Calculated properties

layered hexagonal (held flat) Al0.67Sc0.33N with Ga on 16.7% of the cation sites, clamped to the wurtzite phase's (0001) plane at +1% biaxial strain, one quasi-random Al24Sc16Ga8N48 cell
functional: LDA
remark: the same calculation in HSE06 missed its lab check
theoretical energy band gap (counting any defect levels): 1.4 eV

Ga/Ta co-substituted Pca2₁ ZrO2 (Ga on 6.25% of cation sites, Ta on 6.25% of cation sites), zero stress, one Zr28Ga2Ta2O64 special quasirandom structure (SQS)
functional: HSE06 on r2SCAN+rVV10 geometries
remark: not checked against measurements
theoretical energy band gap (counting any defect levels): 5.3 eV